First-principles data

r²SCAN gives Mg on Si's site in zinc-blende GeSi (F-43m) (ordered model, neutral, 2 unpaired electrons) (remark: rough, as its electronic state depends on the k-points) a Mg displacement from the ideal lattice site of 0.01 Å.